| crystal | symmetry | functional | volume [Å^3/atom] |
|---|---|---|---|
| KNaTc2O6 | Fm-3m | r²SCAN | 11.4 |
| ZrTi2Fe2Rh3Sn3 | P3m1 | r²SCAN | 16.7 |